Computed values

[PBEsol] Hg6STe5 (space group P3m1), neutral S-on-Hg antisite (site 1 of 6), pure-element reservoirs, 36-atom supercell: formation energy E_f = 2.01 eV
[PBE] TiMoC2 (space group R-3m), (10-10) surface, film 5.3 angstroms in thickness: surface energy σ = 3.08 J/m^2